DFT results

surface step Ni(CO)4(ads) → Ni(CO)3(ads) + CO(ads) on Al/Ni-terminated NiAl(110) with a preadsorbed C2H5 coverage of 2.1 nm⁻², periodic surface cell of 0.94 square nanometres
functional: rev-vdW-DF2
remark: this method missed its lab check on clean surfaces' barriers; the clean surface was searched harder than the layer; no saddle was found on the path; the clean surface's value is doubtful
adsorbate-induced change in the proposed pathway's maximum energy with respect to the clean surface (gas reference): 0.10 eV